Calculated properties

NiAl(110) (clean surface), O atom (bonded to H and C, and to Al of the surface) of intact adsorbed EtOH, θ = 1.08 nm⁻²
functional: PBEsol ΔSCF on r2SCAN+rVV10 geometries
remark: not checked against measurements
core-level O 1s binding-energy shift (relative to O bonded to H and C in gaseous EtOH, after adding the adsorbate-free surface's work function): -0.13 eV

reactant complex of the gas-phase reaction Hf(N(CH3)2)3Cp + Si(OH)(NH2)3 → Hf(OSi(NH2)3)(N(CH3)2)2Cp + HN(CH3)2, singlet; second reactant: a molecular model of a silanol on nitride; surface modeled: silicon nitride
functional: r2SCAN-D4//ωB97X-D3(BJ)
remark: not checked against measurements
enthalpy at 298 K relative to the separated reactants: -39.8 kJ/mol

gaseous WO(NMe2)2, name: bis(dimethylamido)oxotungsten
functional: ωB97M-V//ωB97X-D3(BJ)
ground-state spin multiplicity: 1

amorphous In-Ga mixed oxide with a molar In-to-Ga ratio of 3:1, O atom (bonded to 3 In and 1 Ga; 3.90 Å from the defect) at interstitial H (charge -1; as H on metal; nearest metals Ga at 1.5 Å, Ga at 3.0 Å, In at 3.0 Å, Ga at 3.1 Å and Ga at 3.2 Å)
functional: DFT (r2SCAN)
remark: not checked against measurements; a learned potential made the glass; usually not the lowest form at this charge; without the cell's charged background, about 0.2 eV higher per unit of positive charge; with the core hole its sign may differ
initial-state O 1s binding-energy shift (relative to its element's mean in the defect-free film): 0.62 eV
initial-state O 1s binding-energy shift (relative to the same atom without the defect): -0.11 eV

tetragonal TiTaN2 in I41/amd, Ru replacing N (Ru_N), alloy with an ordered atomic arrangement
functional: DFT (r2SCAN)
Bader charge of Ru: -1.46 e
magnetic moment of Ru: 0.0 μB
relaxation volume: 14.1 Å³
shortest Ru-Ti distance: 2.24 Å
shortest Ru-Ta distance: 2.38 Å

(0001) face of wurtzite-structure ZnO after hydroxylation, carrying 5.6 OH bridges per nm², surface O atom (bonded to 2 Zn, and to Al of the adsorbate; 0.2 Å above the adsorbate-free surface's top heavy atom) beside the adsorbed product of the step O-H* + AlCl3 → O-AlCl2* + HCl, θ = 0.92 nm⁻²
functional: r2SCAN on r2SCAN+rVV10 geometries
remark: the slab has an unscreened polarization field; the product may have lower forms
Bader charge of O (ground state): -1.46 e
Bader charge of O (with the core hole, counting its charge): -0.86 e

a free-standing (112) film of 2 cation layers cut from anatase (I41/amd) TiO2, bare
functional: r2SCAN+rVV10
remark: not checked against measurements; the film left that phase as it relaxed, and what it became depends on the search
effective coordination number in cation layer 1 (counted from the surface, mean of both faces): 4.2

wurtzite GaN alloyed with Sc at 25% of the cation sites, film orientation (0001), +2% biaxial strain, single quasi-random Ga36Sc12N48 supercell, mono-domain
functional: DFT (r2SCAN)
remark: not checked against measurements
piezoelectric constant e33: 1.99 C/m²
piezoelectric constant e31: -0.36 C/m²
piezoelectric constant e15: -0.14 C/m²
piezoelectric constant e31,f of a clamped film: -1.30 C/m²

amorphous Si2N2O with 1.7 NH2, 3.4 OH and 3.4 NH per nm², reaction O-H* + BCl3 → O-BCl2* + HCl, 1.18 nm² cell, gas at 10 Pa
functional: transition-state theory on optB88-vdW//r2SCAN+rVV10
remark: r2SCAN+rVV10 missed its lab check on sticking probabilities; a lower path may exist; a proton moves first, over the path's highest saddle; includes a surface proton's move; its edge-sharing tetrahedra may be unusually reactive; one patch of a glass that a learned potential made; the adsorbed by-product has given its proton to another atom; the slab has a lower form
log10 of the net rate per site in s⁻¹, ignoring competing reactions (150 °C): 4.4
log10 of the net rate per site in s⁻¹, ignoring competing reactions (250 °C): 4.3
log10 of the net rate per site in s⁻¹, ignoring competing reactions (350 °C): 4.3
log10 of the net rate per site in s⁻¹, ignoring competing reactions (450 °C): 4.2

CH3CC/NbSi2(10-12) (Si-terminated)
functional: rev-vdW-DF2
remark: this method missed its lab check
formation energy (against CH4(g) and H2(g)): 2.57 eV

polar dissociation of an isolated BCl2(NSi2H6) molecule to BCl2⁺ and NSi2H6⁻ by electron impact
functional: ωB97M-V//ωB97X-D3(BJ)
remark: not checked against measurements
thermochemical threshold energy at 0 K: 10.14 eV

InGaZnO4 in P2/m, Ga on Zn's site next to a vacancy of In, Ga and Zn ordered in rows, charge -1, spin 1/2, on the In site with 6 O at a mean 2.19 Å, about Cs symmetry, nucleus: Ga with 4 O at 1.81 to 1.90 Å, part of the defect, 5.72 Å from the atom with the most spin
functional: PBEsol on HSE06 geometries
quadrupole coupling eQVzz/h of ⁶⁹Ga: -12.7 MHz
net spin on the atom (in its Voronoi cell): 0.000 electrons

cubic Al3Sc in Pm-3m, In replacing Sc (In_Sc)
functional: DFT (r2SCAN)
Bader charge of In: -0.43 e
magnetic moment of In: 0.0 μB
relaxation volume: 8.6 Å³
shortest In-Al distance: 2.90 Å

hydroxyl-covered monoclinic ZrO2(-111) with 4.5 bridged OH groups per nm², cell's unreacted O-H bonds (1, held in place) around the step O-H* + HfCl4 → O-HfCl3* + HCl, 1.3 nm² per periodic cell
functional: PBEsol Born charges
remark: not checked against measurements; rough, from few k-points
summed infrared intensity of their stretches (before the step, field normal to the surface): 3 km/mol

gaseous Ru(PF3)3, name: tris(trifluorophosphine)ruthenium
functional: PBE0-D3(BJ)//ωB97X-D3(BJ)
remark: not checked against measurements; a ground state's spin is unsure
vertical ionization energy: 8.44 eV
adiabatic ionization energy: 7.30 eV
vertical electron affinity: 1.87 eV
adiabatic electron affinity: 2.54 eV

bilayer of WSSe (Se-W-S from the bottom) on WSe2 sliding from AbA BaB to AbA CbC stacking, stacking listed bottom to top, anions in uppercase, layers strained to a common in-plane lattice constant
functional: DFT (LDA)
remark: not checked against measurements
peak interlayer shear stress (out of AbA BaB stacking): 877 MPa